Simulation summary

Formula, Space group, Case, Theory, Density of states within about 0.2 eV of the Fermi level [states/eV per atom], Mean Fermi velocity [10⁵ m/s]
VMoN2, P-6m2, on the lattice of NbMoN2, RPBE, 0.554, 2.841